Q: What does r²SCAN on HSE06 geometries give for a copper dopant on a hafnium site (CuHf) in HfSiO4 (I41/amd, No. 141) (charge -2, spin 1/2, about C2v symmetry, nucleus: Cu with 4 O at 2.06 to 2.11 Å, part of the defect and with the most spin) (remark: transition-metal guests' couplings missed their lab check; much of the isotropic part may be the PAW potential's error; the orbital term is left out, and may be large)?
A: The A_iso(⁶³Cu) is -233 MHz.

Task: estimate the hybrid DFT (HSE06) result for a copper dopant on a lanthanum site (CuLa) in A-La2O3 (charge -1, spin 1/2, about Cs symmetry, nucleus: Cu with 4 O at 1.93 to 2.12 Å and 2 La at 3.20 Å, part of the defect and with the most spin) (remark: transition-metal guests' couplings missed their lab check; much of the isotropic part may be the PAW potential's error; the orbital term is left out, and may be large).
Answer: A_iso(⁶³Cu) -295 MHz

Task: estimate the PBEsol on HSE06 geometries result for Ga on Si's site next to interstitial Cu in alpha-quartz SiO2 (P3221) (charge -1, spin 1/2, about C1 symmetry, nucleus: Cu with 2 O at 1.96 to 2.29 Å and 1 Si at 2.34 Å, part of the defect and with the most spin) (remark: transition-metal guests' couplings missed their lab check; this charge is never the stable one).
Answer: A_iso(⁶³Cu) 3175 MHz and dipolar ⁶³Cu hyperfine coupling A_dip (A∥ = A_iso + 2A_dip) 32.8 MHz